{"formula": "K₃TlS₂O₈", "sg": "P3̄m1", "xc": "DFT-r2SCAN", "calculated minimum direct band gap [eV]": 4.51, "bandgap calculated with spin–orbit coupling (SOC) [eV]": 4.15}
{"formula": "ordered Ba₀.₅Ca₀.₅ZrO₃", "sg": "Imm2", "xc": "DFT-r2SCAN", "calculated minimum direct band gap [eV]": 4.30}
{"formula": "WMg₂AgO₆", "sg": "P2₁/c", "xc": "DFT-HSE06", "calculated minimum direct band gap [eV]": 1.86, "bandgap calculated with spin–orbit coupling (SOC) [eV]": 1.73}
{"formula": "tribarium silicate", "sg": "P4̄3m", "xc": "DFT-HSE06", "calculated minimum direct band gap [eV]": 4.43, "bandgap calculated with spin–orbit coupling (SOC) [eV]": 4.41}
{"formula": "ordered Mg₀.₂₅Cd₀.₇₅Cl₂", "sg": "R3̄m", "xc": "r2SCAN+rVV10", "calculated minimum direct band gap [eV]": 4.30}
{"formula": "PaIn₂Br₆", "sg": "P2₁/c", "xc": "DFT-HSE06", "calculated minimum direct band gap [eV]": 3.22}
{"formula": "FeK₂P₂O₇", "sg": "P4̄2₁m", "xc": "DFT-HSE06", "calculated minimum direct band gap [eV]": 4.26}
{"formula": "BaMg₃P₄O₁₄", "sg": "P2₁/c", "xc": "DFT-HSE06", "calculated minimum direct band gap [eV]": 7.32, "bandgap calculated with spin–orbit coupling (SOC) [eV]": 7.29}